Simulation summary

Calculations on V<sub>4</sub>MoMn(203) surface (P4/mmm) with DFT (r2SCAN) yield a surface energy per unit area of 2.7 J/m2.
Calculations on LaGeSe3 (P21/c) with hybrid DFT (HSE06) yield a calculated direct band gap of 2.51 eV.
With DFT (r2SCAN), we obtain for CaBi<sub>2</sub> (Cmcm) a modulus of rigidity (G) of 19 GPa and a modulus of elasticity of 50 GPa.
With r2SCAN+rVV10, we obtain for KSrVO<sub>4</sub> (P2<sub>1</sub>2<sub>1</sub>2<sub>1</sub>) a ρ<sub>calc</sub> of 3.79 g/cm³, a formation energy with respect to competing phases of -44 meV atom⁻¹ and a cohesive energy per atom of 5.67 eV per atom.
Calculations on AlSbO<sub>3</sub> (Pcca) with hybrid DFT (HSE06) yield a net magnetization of 0.0 Bohr magnetons per atom.
Calculations on Ba4Rh3C5 (C2/m) with DFT (r2SCAN) yield a ΔE<sub>f</sub> of -0.2 eV per atom.
Calculations on CaAgSn (P-6m2) with DFT (r2SCAN) yield a transport spin polarization (negative if minority spins dominate) of 0.00 %, a minimum plasma energy ħω_p over all directions of 1.75 eV, a largest plasma energy ħω_p along any direction of 3.48 eV, a bulk resistivity times mean free path, ρ<sub>0λ</sub> of 36.0 10⁻¹⁶ Ω m², a ρ × λ (best axis) of 27.6 10⁻¹⁶ Ω m² and a ρλ along the worst axis of 90.9 10⁻¹⁶ Ω m².
Calculations on Th<sub>6</sub>IrSn<sub>2</sub> (P-62m) with DFT (r2SCAN) yield a calculated bandgap of 0.0 eV.
Calculations on RbNa<sub>2</sub>CrO<sub>4</sub> (P2<sub>1</sub>/m) with r2SCAN+U, with HSE06's ε∞ yield a wavenumber of the highest vibrational mode at the Brillouin zone center with TO–LO splitting of 896 cm^-1.
With DFT (r2SCAN), we obtain for Ti<sub>3</sub>Co<sub>2</sub>Ga<sub>3</sub> (P4/mmm) a modulus of rigidity (G) of 86 GPa and a modulus of elasticity of 214 GPa.
With DFT (r2SCAN), we obtain for BaTi<sub>4</sub>O<sub>9</sub> (Pmmn) a conduction-band density of states effective mass of 2.86 mₑ, a DOS effective mass m<sub>d</sub>* for holes of 8.61 mₑ, a closest approach in energy of the next band to the lowest conduction band in the vicinity of the CBM of 0.00 eV, an electron effective mass in the lightest direction of 1.14 mₑ, a heaviest principal electron mass of 5.61 mₑ and an energy separation between the CBM and the opposite-spin conduction band edge of 0.00 eV.
Calculations on BiScO<sub>4</sub> (Cmmm) with hybrid DFT (HSE06) yield a calculated bandgap of 1.9 eV.
With r2SCAN, from the optical spectrum, we obtain for Rh<sub>3</sub>Se<sub>8</sub> (R-3) a Drude plasma frequency of 2.36 eV.
With DFT (r2SCAN), we obtain for Cu2CdGeSeS3 (Cm) a ΔE<sub>f</sub> of -0.5 eV per atom.
With DFT (r2SCAN), we obtain for Hf<sub>2</sub>Ag (I4/mmm) a calculated bandgap of 0.0 eV.
With PBEsol, for the best-conducting or the mean polarisation, we obtain for Sc<sub>4</sub>O (Cmce) (wavelength: 633, thickness: 10) (remark: above a zero of ε1 at 3.88 eV that is too damped to count) an energy of the first plasmon for the polarisation of highest conductivity or averaged over polarisations of 12.36 eV.